[rev-vdW-DF2] tetragonal TiCoPtAl [I4̄m2, No. 119] (remark: doubtful: it includes the strain energy of another functional's geometry): formation energy = -0.79 eV per atom
[HSE06 hybrid DFT] monoclinic Li₂GeSe₃ [Cc, No. 9]: computed energy band gap = 2.67 eV
[PET-OMat-S (machine-learned potential)] K2SnHfSe4 [Imma]: modulus of rigidity (Hill average) = 23.51 GPa, isotropic Young's modulus in the Voigt–Reuss–Hill (VRH) scheme = 57.98 GPa, highest Gamma-point phonon wavenumber of the calculated cell = 177.2 cm-1, E − E(P2/m order, 46% unlike pairs) = 16.96 meV per atom, isotropic Poisson ratio (VRH) = 0.233, longitudinal sound velocity vl (polycrystalline) = 3.672 km/s
[HSE06 hybrid DFT] tetragonal ordered Hf₀.₂Zr₀.₈Zn [P4/mmm, No. 123], +0.8% uniaxial strain along [100]: D(E) averaged from about 0.2 eV below to about 0.2 eV above EF = 0.196 states/eV per atom, strain energy = 0.245 meV per atom, σ_uniaxial (tensile > 0) = 0.573 GPa
[AM05+SOC] 1T-VSe₂, at 0.5 GPa: magnetic moment = 0.22 μB/atom
[SCAN] tetragonal MnRu₃Al₂ [P4/mmm, No. 123], on the lattice of MnCo3Al2: D(E) averaged from about 0.2 eV below to about 0.2 eV above EF = 0.443 states/eV per atom, electron spin polarization in an energy window around EF = 19.20 %, highest spin magnetic moment among all atomic sites = 2.396 μB
[r²SCAN+D3(BJ)] tetragonal C₄H₈I₄Sn [P4̄2₁c, No. 114], at 6 GPa (remark: without LO-TO splitting): highest phonon wavenumber at q = 0 (without LO–TO splitting) = 3214 cm-1
[r2SCAN meta-GGA] tetragonal TiMnSe₈ [P422, No. 89]: average volume per atom = 21.5 Å³ per atom